Computed values

## amorphous InGaZnO4 (a-InGaZnO4), Zn atom (bonded to 5 O at 1.93 to 2.25 Å), quenched sample no. 1, free of defects
LAK on r2SCAN geometries results
remark: such values missed their lab check; a learned potential made the glass
⁶⁷Zn NQCC (C_Q): -20.3 MHz